gas-phase reaction AlH(CH3)2 + CH3OH → Al(CH3O)(CH3)2 + H2; r2SCAN-D4//ωB97X-D3(BJ); reaction enthalpy at 298 K: -139.4 kJ/mol
N substituting for one Ni atom at a depth of 0.2 Å in Al/Ni-terminated NiAl(110), N relaxes off the site; BEEF-vdW on rescaled rev-vdW-DF2 geometries (remark: the same calculation in rev-vdW-DF2 missed its lab check on pure metals); substitution energy (N taken from gaseous NH3 minus 3/2 H2, Ni returned to ferromagnetic solid Ni): 1.57 eV; segregation energy (from the like site 4.2 Å deep, negative if this site is favored): -0.89 eV